When the 99Ru Mössbauer spectrum of Ru2SrSi2 [I4/mmm] is calculated with r²SCAN, the isomeric shift of ruthenium referred to Ru metal is -0.33 mm/s, the electric quadrupole interaction parameter eQV_zz for ruthenium is 0.71 mm/s, the electric field gradient V_zz at Ru is 9.11 ×10²¹ V/m² and the electric field gradient asymmetry η at the ruthenium nucleus is 0.00.

We ran r²SCAN on the 99Ru Mössbauer spectrum of Nb2RuAl3 [P63/mmc] and found that its isomeric shift of ruthenium referred to Ru metal is -0.12 mm/s, its electric quadrupole interaction parameter eQV_zz for ruthenium is 0.05 mm/s, its electric field gradient V_zz at Ru is 0.64 ×10²¹ V/m² and its electric field gradient asymmetry η at the ruthenium nucleus is 0.00.

We ran r²SCAN on the 99Ru Mössbauer spectrum of RuFeCrSi [F-43m] and found that its isomeric shift of ruthenium referred to Ru metal is -0.16 mm/s, its electric quadrupole interaction parameter eQV_zz for ruthenium is -0.04 mm/s, its electric field gradient V_zz at Ru is -0.48 ×10²¹ V/m² and its electric field gradient asymmetry η at the ruthenium nucleus is 0.00.

When the 99Ru Mössbauer spectrum of GaMnRu2 [P4/mmm] is calculated with r²SCAN, the isomeric shift of ruthenium referred to Ru metal is -0.37 mm/s, the electric quadrupole interaction parameter eQV_zz for ruthenium is 0.14 mm/s, the electric field gradient V_zz at Ru is 1.83 ×10²¹ V/m² and the electric field gradient asymmetry η at the ruthenium nucleus is 0.89.

When the 99Ru Mössbauer spectrum of RuCdRa2O6 [Fm-3m] is calculated with r²SCAN, the isomeric shift of ruthenium referred to Ru metal is 0.25 mm/s, the electric quadrupole interaction parameter eQV_zz for ruthenium is -0.54 mm/s, the electric field gradient V_zz at Ru is -6.91 ×10²¹ V/m² and the electric field gradient asymmetry η at the ruthenium nucleus is 0.00.

When the 99Ru Mössbauer spectrum of In2RuMg8 [Immm] is calculated with r²SCAN, the isomeric shift of ruthenium referred to Ru metal is -0.43 mm/s, the electric quadrupole interaction parameter eQV_zz for ruthenium is -0.37 mm/s, the electric field gradient V_zz at Ru is -4.71 ×10²¹ V/m² and the electric field gradient asymmetry η at the ruthenium nucleus is 0.26.

We ran r²SCAN on the 99Ru Mössbauer spectrum of RuLi3O4 [P2/c] and found that its isomeric shift of ruthenium referred to Ru metal is 0.06 mm/s, its electric quadrupole interaction parameter eQV_zz for ruthenium is 0.10 mm/s, its electric field gradient V_zz at Ru is 1.35 ×10²¹ V/m² and its electric field gradient asymmetry η at the ruthenium nucleus is 0.45.

When the 99Ru Mössbauer spectrum of AlRu3Sc2 [P6_3/mmc] is calculated with r²SCAN, the isomeric shift of ruthenium referred to Ru metal is 0.08 mm/s, the electric quadrupole interaction parameter eQV_zz for ruthenium is -0.51 mm/s, the electric field gradient V_zz at Ru is -6.59 ×10²¹ V/m² and the electric field gradient asymmetry η at the ruthenium nucleus is 0.78.